Compound, Space group, System, Theory, Remark, Substitution energy [eV]
gallium aluminum arsenide (Ga3Al2As5), "Cm, No. 8", "substitutional Si impurity at the Ga site (SiGa) (site 1 of 3), 1 of 9 replaced", SevenNet-l3i5 (machine-learned potential), -, 0.85
In2Ga3AlN6, P3m1, "O substituting for N (site 6 of 6), 1 in 24", DFT-PBEsol, doubtful, -1.53
hafnium zirconium nitride (Hf3ZrN4), "Pm-3m, No. 221", "substitutional Sn impurity at the Zr site (SnZr), 1 of 4 replaced", PET-MAD-S 1.6 (machine-learned potential), -, 5.62
indium gallium sulfide (InGaS3), "P1, No. 1", "substitutional Sn impurity at the In site (SnIn) (4-fold site), 1 of 6 replaced", DFT-PBE, -, 1.07
scandium indium gallium oxide (Sc2InGaO6), "R3, No. 146", "substitutional Sn impurity at the Ga site (SnGa), 1 of 4 replaced", DFT (r2SCAN), -, 2.59
In3Al4P3As4, "R3m, No. 160", "substitutional Si impurity at the P site (SiP) (site 3 of 3), 1 of 12 replaced", r2SCAN+D3(BJ), doubtful, 2.12
In2TeSe, "P1, No. 1", "substitutional As impurity at the Se site (AsSe) (site 3 of 4), 1 of 8 replaced", DFT (LDA), doubtful: it includes the strain energy of another functional's geometry, 1.30
InS, P63/mmc, "Pb substituting for In, 1 in 16", PBE+D3(BJ), -, 1.40